Simulation summary

According to r²SCAN+rVV10, Cs2NpBr8 (C2/m) has a magnetisation of 0.073 T.